Computed values

Q: What does LAK on r²SCAN geometries give for an O atom (bonded to 3 Ga at 1.86 to 1.90 Å) in non-crystalline Ga-Zn oxide of metal composition Ga:Zn = 5:1 (melt-quench model no. 8, without defects) (remark: such values missed their lab check; a learned potential made the glass)?
A: The ¹⁷O NMR quadrupolar coupling parameter C_Q is 5.24 MHz.

Q: What does binary-encounter-Bethe (BEB) theory on G0W0 levels//ωB97X-D3(BJ) give for gaseous PbF3 (name: lead trifluoride) (remark: not checked against measurements; too low, as an outer core shell is left out)?
A: The Maxwell-averaged electron ionisation rate coefficient ⟨σv⟩ at Te = 2 eV is 4.1e-17 m³/s, the Maxwell-averaged electron ionisation rate coefficient ⟨σv⟩ at Te = 3 eV is 5.5e-16 m³/s, the Maxwell-averaged electron ionisation rate coefficient ⟨σv⟩ at Te = 5 eV is 5.3e-15 m³/s and the Maxwell-averaged electron ionisation rate coefficient ⟨σv⟩ at Te = 10 eV is 3.6e-14 m³/s.

Q: What does PBEsol ΔSCF on r²SCAN+rVV10 geometries give for an O atom (bonded to C and Si) of intact adsorbed (3-aminopropyl)triethoxysilane on clean Ru(0001) (0.63 nm⁻² coverage) (remark: its lab check passed, but had no case like this; the hole is probably overscreened in this small cell; a charge-transfer final state, so the main line may lie higher)?
A: The O 1s core-level binding energy relative to EF (calibrated against one experimental peak) is 533.28 eV.

Task: estimate the rev-vdW-DF2 result for the reaction ZrBr4* + AlI2* → AlBrI2* + ZrBr3* on Al-terminated D023-ZrAl3(110) (remark: this method puts whole depositions too far uphill).
Answer: reaction energy for separately adsorbed reactants and products 0.45 eV

Task: estimate the RPBE//r²SCAN+rVV10 result for the removal of one surface atom as H2O(g) on hydroxylated α-Al2O3(1-102), with 4.1 terminal OH and 4.1 bridging OH per nm², after adsorbing 1.6 HF per nm² (surface area of 1.22 nm² per cell) (remark: not checked against measurements; an upper bound; the starting surface has a lower form).
Answer: lowest-energy removal cost among the sites examined, any ligands taken off the surface 1.21 eV

Q: What does TASK on r²SCAN geometries give for Zn2SnO4 (P4122) containing 7.7×10²⁰ cm⁻³ substitutional Si on Sn sites (6.25% site fraction) (neutral dopants on a regular lattice, r2SCAN cell of the dopant-free crystal, SOC off) (remark: not checked against measurements)?
A: The doped-to-undoped conduction band velocity ratio at the filling level for one electron per dopant, corrected for supercell band folding is 0.99, the unfolded CB spectral weight at EF assuming 1 e⁻ per dopant is 98 %, the Si character of the conduction band at the Fermi level corresponding to one electron per dopant is 0.3 % and the contribution of the replaced host atom to the conduction band before doping, at the Fermi level for one electron per dopant is 1.5 %.

Q: What does rev-vdW-DF2 give for the band of the Si-O stretch of OH bonded to Si (mixed with the motion of the slab's own bonds; the higher in wavenumber of 2 such; 2 modes per cell) at the reacting site after the step O-H* + SiMe2(NMe2)2 → O-SiMe(NMe2)2* + CH4 on hydroxylated α-cristobalite SiO2(101) (single silanols, 4.9 OH/nm²) (in-plane cell area of 1.6 nm²) (remark: the product may have lower forms)?
A: The ⟨d⟩ of the stretching bonds is 1.633 Å.

Task: estimate the r2SCAN result for substitutional carbon on the boron site next to substitutional magnesium on the boron site in cubic BN (charge 0, atom: Mg with 4 N at 1.81 to 1.84 Å, part of the defect).
Answer: ground-state q_Bader(Mg) 1.55 e

Q: What does DD-r²SCAN give for substitutional tantalum on the hafnium site in HfZrO4 [Pc] (total spin moment of 0 μB in the -3 charge state and 1 μB in the -4 charge state) (remark: the host also self-traps holes; such values missed their lab check)?
A: The emission bandwidth at 0 K for hole capture by a center of charge -4 is 0.40 eV.

Q: What does PBEsol give for the band of the Hf-F stretch of F bonded to Hf and Mo (mixed with the skeletal bend at Mo bonded to five F and two O; Hf-O stretch of OH bonded to two Hf; the lower in wavenumber of 2 such; one mode per cell) at the reacting site before the step O-MoF5* + H2O → O-MoF4(OH)* + HF (earlier: MoF6 binds at O-H and loses F as HF) on hydroxylated (-111) surface of monoclinic HfO2 with 2.3 terminal OH/nm² and 2.3 bridging OH/nm² (in-plane cell area of 1.3 nm²) (remark: not checked against measurements; other bonds also changed, which the equation doesn't show; less sure, as it couples to atoms that were held; rough, from few k-points)?
A: The infrared intensity per cell, sum of the two in-plane polarizations is 38 km/mol.

Task: estimate the r²SCAN on HSE06 geometries result for substitutional palladium on the gallium site in alpha-GaN (charge 0, spin 3/2, about C3v symmetry, nucleus: N with 4 Ga at 1.94 to 1.95 Å, 4.92 Å from the atom with the most spin, mean of 3 alike).
Answer: ¹⁴N nuclear quadrupole coupling constant 0.07 MHz and atomic spin population (Voronoi partitioning) 0.016 electrons

Q: What does r2SCAN give for substitutional scandium on the silicon site next to a vacant carbon site in 4H-SiC [P6_3mc] (hexagonal C site plus cubic (k) Si site, M(q = -1) = 0 μ_B, M(q = -2) = 1 μ_B) (remark: the spin is unsure; this method missed its lab check)?
A: The (-2/-1) level relative to the valence band maximum is 2.28 eV and the (-2/-1) level's depth below the conduction band minimum is 0.33 eV.